When C14H20MnN2O10 (P-1) is calculated with HSE06+D3(BJ), the GH is 7.32 GPa, the VRH-averaged elastic modulus E is 19.27 GPa, the highest spin magnetic moment among all atomic sites is 4.473 μB and the Poisson's ratio (Voigt–Reuss–Hill average) is 0.315.